GaAs, +2% (110) biaxial strain, out-of-plane dimension fixed | GFN1-xTB (tight binding) | total energy per atom referenced to zero strain 7.655 meV/atom | average in-plane stress (σ_xx + σ_yy)/2 (tensile > 0) 2.431 GPa
cubic perovskite BaNbO3 (Pm-3m), -3% biaxial strain in the (001) plane | MACE-MPA-0 (machine-learned potential) | total energy per atom referenced to zero strain 28.62 meV/atom | average in-plane stress (σ_xx + σ_yy)/2 (tensile > 0) -11.60 GPa
ordered In0.75Ga0.25Se (I422), +1.2% (110) biaxial strain | PET-MAD-S 1.6 (machine-learned potential) | total energy per atom referenced to zero strain 1.457 meV/atom | average in-plane stress (σ_xx + σ_yy)/2 (tensile > 0) 0.693 GPa
half-Heusler TiCoSb, uniaxial strain ∥ [110]: +2.4%, transverse dimensions constant | PET-MAD-S 1.6+D3(BJ) (machine-learned potential) | total energy per atom referenced to zero strain 7.150 meV/atom | applied uniaxial stress (σ > 0 for tension) 5.700 GPa
IrNiGeSi (Pmc21), uniaxial strain ∥ [001]: +1.2% | DFT-r2SCAN (remark: doubtful) | total energy per atom referenced to zero strain 1.420 meV/atom
Ge2SiN4 (I-42d), uniaxial strain ∥ [100]: +3% | DFT-PBE | total energy per atom referenced to zero strain 5.580 meV/atom | applied uniaxial stress (σ > 0 for tension) 5.609 GPa
MnS (Cmc21), -1.5% uniaxial strain along [100] | PET-OMat-S+D3(BJ) (machine-learned potential) (remark: doubtful) | total energy per atom referenced to zero strain 0.572 meV/atom | applied uniaxial stress (σ > 0 for tension) -0.577 GPa
orthorhombic NiGe (Pnma), uniaxial strain ∥ [100]: -1.6% | CHGNet 0.3.0 (machine-learned potential) | total energy per atom referenced to zero strain 0.589 meV/atom | applied uniaxial stress (σ > 0 for tension) -0.758 GPa
K2PdCl4 (P4/mmm), +3.6% (100) biaxial strain | PET-OMAD-S (machine-learned potential) | total energy per atom referenced to zero strain 6.553 meV/atom | average in-plane stress (σ_xx + σ_yy)/2 (tensile > 0) 0.947 GPa
MgI2O6 (P3), +1.6% (0001) biaxial strain, out-of-plane dimension fixed | PET-OMAD-S+D3(BJ) (machine-learned potential) (remark: doubtful: it relaxed to a cell whose proportions differ from the given one's by over 8%) | total energy per atom referenced to zero strain 3.745 meV/atom | average in-plane stress (σ_xx + σ_yy)/2 (tensile > 0) 2.836 GPa
Ti2RuIrO8 (Cmm2), -3% uniaxial strain along [010] | SevenNet-0 (machine-learned potential) | total energy per atom referenced to zero strain 8.365 meV/atom | applied uniaxial stress (σ > 0 for tension) -8.117 GPa
ordered ZnSn0.5Ge0.5O3 (R3), +2.25% (0001) biaxial strain, out-of-plane dimension fixed | rigid-ion Morse (force field) | total energy per atom referenced to zero strain 14.33 meV/atom | average in-plane stress (σ_xx + σ_yy)/2 (tensile > 0) 9.236 GPa
rutile SnO2 (P42/mnm), +1.5% uniaxial strain along [001] | rigid-ion Morse (force field) | total energy per atom referenced to zero strain 2.862 meV/atom | applied uniaxial stress (σ > 0 for tension) 5.093 GPa
Ba2CaHf3O9 (Amm2), +2.4% uniaxial strain along [100], other dimensions held | PET-OMAD-S (machine-learned potential) | total energy per atom referenced to zero strain 7.535 meV/atom | applied uniaxial stress (σ > 0 for tension) 6.904 GPa
GeSi6 (R3m), shear strain of +1.5% between the [11-20] and [1-100] directions | SevenNet-0 (machine-learned potential) | total energy per atom referenced to zero strain 0.665 meV/atom | stress in shear 0.684 GPa
SnGeSiS6 (Cc), -1% biaxial strain in the (001) plane | PET-OMat-S (machine-learned potential) | total energy per atom referenced to zero strain 0.620 meV/atom | average in-plane stress (σ_xx + σ_yy)/2 (tensile > 0) -0.400 GPa
ordered GaP0.4As0.6 (Cm), uniaxial strain ∥ [100]: +4.5% | GFN1-xTB (tight binding) | total energy per atom referenced to zero strain 13.87 meV/atom | applied uniaxial stress (σ > 0 for tension) 4.142 GPa
MnP-type NiSi, +2.4% (100) biaxial strain | PET-OMAD-S (machine-learned potential) | total energy per atom referenced to zero strain 8.588 meV/atom | average in-plane stress (σ_xx + σ_yy)/2 (tensile > 0) 4.807 GPa
HfTa2NbC4 (P2/m), shear strain of +3% between the [010] and [001] directions | PET-OMAD-S (machine-learned potential) (remark: doubtful: a label or description may not fit the structure that was computed) | total energy per atom referenced to zero strain 5.057 meV/atom | stress in shear 4.857 GPa
Sc3Ga2AlN6 (P3m1), +3% (0001) biaxial strain, out-of-plane dimension fixed | DFT-PBE | total energy per atom referenced to zero strain 23.74 meV/atom | average in-plane stress (σ_xx + σ_yy)/2 (tensile > 0) 9.333 GPa
Ga2AlP3 (P3m1), shear strain of +3.6% between the [11-20] and [1-100] directions | GFN1-xTB (tight binding) | total energy per atom referenced to zero strain 3.693 meV/atom | stress in shear 1.502 GPa
In2GaAlN4 (Cm), -1% biaxial strain in the (001) plane | SevenNet-l3i5 (machine-learned potential) | total energy per atom referenced to zero strain 2.128 meV/atom | average in-plane stress (σ_xx + σ_yy)/2 (tensile > 0) -2.548 GPa
ordered BiSbSe1.5Te1.5 (Pm), shear strain of +1.5% between the [100] and [010] directions | PET-OMAD-S+D3(BJ) (machine-learned potential) | total energy per atom referenced to zero strain 0.557 meV/atom | stress in shear 0.397 GPa
cubic Cs3AlF6 (Fm-3m), uniaxial strain ∥ [111]: -1% | MACE-MPA-0 (machine-learned potential) | total energy per atom referenced to zero strain 0.186 meV/atom | applied uniaxial stress (σ > 0 for tension) -0.287 GPa
ordered Hf0.25Zr0.75Se2 (P-3m1), +1.6% (0001) biaxial strain | optB88-vdW | total energy per atom referenced to zero strain 5.398 meV/atom | average in-plane stress (σ_xx + σ_yy)/2 (tensile > 0) 2.045 GPa
ScInAl2O6 (R3), +1% (11-20) biaxial strain | MACE-MPA-0 (machine-learned potential) | total energy per atom referenced to zero strain 1.876 meV/atom | average in-plane stress (σ_xx + σ_yy)/2 (tensile > 0) 2.874 GPa
K3Sb2Cl9 (P321), -1.5% (0001) biaxial strain | MACE-MPA-0 (machine-learned potential) | total energy per atom referenced to zero strain 0.768 meV/atom | average in-plane stress (σ_xx + σ_yy)/2 (tensile > 0) -0.244 GPa
Hf4NbN5 (I4/mmm), +1.5% biaxial strain in the (001) plane | PET-OMat-S (machine-learned potential) | total energy per atom referenced to zero strain 9.026 meV/atom | average in-plane stress (σ_xx + σ_yy)/2 (tensile > 0) 8.054 GPa
ordered Zr0.25Ti0.75O2 (C222), +3% (010) biaxial strain | rigid-ion Morse (force field) | total energy per atom referenced to zero strain 20.85 meV/atom | average in-plane stress (σ_xx + σ_yy)/2 (tensile > 0) 8.928 GPa
Ni6GeSi (P4/mmm), -1% biaxial strain in the (001) plane | DFT-PBEsol | total energy per atom referenced to zero strain 2.179 meV/atom | average in-plane stress (σ_xx + σ_yy)/2 (tensile > 0) -3.402 GPa
Li4AgCl5 (R-3m), uniaxial strain ∥ [11-20]: +1% | PET-OMAD-S (machine-learned potential) | total energy per atom referenced to zero strain 0.233 meV/atom | applied uniaxial stress (σ > 0 for tension) 0.431 GPa
MoTe2, 2D form, ε_biax = +1.5% in plane | DFT-r2SCAN | total energy per atom referenced to zero strain 6.120 meV/atom | average in-plane stress (tensile positive) 1.714 N/m